First-principles data

Crystal & Space group & Method & Remark & Result & measured \\
\hline
Zr2Fe3Au & P63/mmc & DFT-r2SCAN & - & density ρ 9.49 g/cm³; energy relative to the most stable decomposition products 98 meV atom⁻¹; cohesive energy (E_coh) 5.02 eV/atom; N(E_F) 0.82 per eV per atom & - \\
Th2N2Se & P-3m1 & DFT-PBE & - & magnetic moment 0.00 μB per atom & - \\
Os3VTa2 & P6_3/mmc & DFT-r2SCAN & - & density ρ 17.57 g/cm³; energy relative to the most stable decomposition products 112 meV atom⁻¹; cohesive energy (E_coh) 7.75 eV/atom; N(E_F) 1.09 per eV per atom & - \\
MnLiO2 & Cm & r2SCAN+U+rVV10 & - & density ρ 4.17 g/cm³; energy relative to the most stable decomposition products 40 meV atom⁻¹ & MnLiO2 (orthorhombic, Pmmn): density = 4.2 g/cm³ \\
AuCs2O2Br & Cmcm & r2SCAN+rVV10 & - & magnetic moment 0.00 μB per atom & - \\
VNiF6 & R-3 & r2SCAN+rVV10 & - & magnetic energy difference ΔE = E_other − E_FM (lowest-energy other order) -20.3 meV per magnetic atom & - \\
Be5MgSiC4 & R3m & DFT-HSE06 & - & calculated band gap 0.14 eV & - \\
Pb2AgNaF6 & R3 & r2SCAN+rVV10 & without LO-TO splitting & highest Γ-point phonon frequency 337 1/cm & - \\
Fe2NBr & Pna21 & r2SCAN+rVV10 & - & cell volume per atom 16.5 Å³ per atom & - \\
BaSi2As2 & P4_2mc & r2SCAN+rVV10 & - & magnetic moment 0.00 μB per atom & - \\
LaOsIrB2 & Fdd2 & DFT-r2SCAN & - & bulk modulus 198 GPa & - \\
PtZnS2 & P4_2/mmc & HSEsol & - & calculated band gap 1.67 eV & - \\